Simulation summary

Task: estimate the r2SCAN meta-GGA result for Ac2PuO6 (Pnnm).
Answer: electron density-of-states effective mass 6.2 m0, 300 K effective density of conduction-band states N_C 3.9e+20 per cm³, energy of the next same-spin conduction band above the lowest conduction band 0.00 eV, separation between the spin-up and spin-down conduction band minima 0.68 eV, hole effective mass m_h* 5.8 m0 and effective hole mass for density of states calculations 6.4 m0

Q: What does r2SCAN meta-GGA give for TaSbO5 (P21/m)?
A: The occupation n_2p per O atom is 5.0 and the band center ε_2p − E_VBM of occupied O states is -2.27 eV.

Q: What does r2SCAN+U+rVV10 give for FeIBr (P-1)?
A: The energy above hull (E_hull) is 76 meV atom⁻¹, the density is 4.38 g cm⁻³ and the formation energy with SOC is -0.549 eV per atom.

Task: estimate the r2SCAN meta-GGA result for BaCaZn2In2 (P-3m1).
Answer: dip position in the reflection spectrum 390 nm and reflectivity at the bottom of the spectral dip 47 %